DFT results

Crystal & Space group & Case & Theory & Result \\
\hline
BaCu$_6$As$_2$ & P4/mmm, no. 123 & - & vdW-DF2 & density of states within about 0.4 eV of the Fermi energy 0.282 states/eV per atom \\
AlB2-type VB$_2$ & - & - & WC & density of states within about 0.4 eV of the Fermi energy 0.400 states/eV per atom \\
BaIrPdIn$_2$ & P4/nmm, no. 129 & - & rev-vdW-DF2 & density of states within about 0.4 eV of the Fermi energy 0.559 states/eV per atom \\
Ti$_3$Pd$_5$ & P4/mmm, no. 123 & substitutional nickel impurity at the titanium site (NiTi) (next to 9 Pd and 5 Ti), 1 in 12 & rMS-RPBEl & density of states within about 0.4 eV of the Fermi energy 0.643 states/eV per atom \\
YCu$_3$O$_4$ & Pm$\bar{3}$n, no. 223 & - & LDA & density of states within about 0.4 eV of the Fermi energy 0.386 states/eV per atom \\
PtAlO$_4$ & I4$_1$md, no. 109 & - & HSE03+SOC & density of states within about 0.4 eV of the Fermi energy 0.327 states/eV per atom \\
La3YAg4O4 & I4mm & - & GGA-PBEsol & density of states within about 0.4 eV of the Fermi energy 0.224 states/eV per atom; mixing energy relative to LaAgO and YAgO in the P4/nmm structure 3.442 meV per atom \\
Ba$_2$CaMnO$_6$ & Fm$\bar{3}$m, no. 225 & substitutional ruthenium impurity at the manganese site (RuMn), 1 in 4 & optB88-vdW & density of states within about 0.4 eV of the Fermi energy 0.546 states/eV per atom; degree of spin polarisation around E$_F$ 53.26 %; total spin magnetic moment of the cell 4.981 Bohr magnetons; maximum local spin moment 1.399 Bohr magnetons \\
HgGeTe & P3m1 & neutral Hg vacancy, 27-atom cell & HSE06 & density of states within about 0.4 eV of the Fermi energy 0.084 states/eV per atom \\
Co$_2$Ni$_2$PdSi$_{10}$ & Imm2, no. 44 & - & WC & density of states within about 0.4 eV of the Fermi energy 0.196 states/eV per atom \\
Nb$_2$WSeS$_5$ & Cm, no. 8 & - & rVV10 & density of states within about 0.4 eV of the Fermi energy 0.362 states/eV per atom \\
Hf$_5$Zr$_2$C$_3$N$_4$ & Cm, no. 8 & - & r²SCAN & density of states within about 0.4 eV of the Fermi energy 0.231 states/eV per atom \\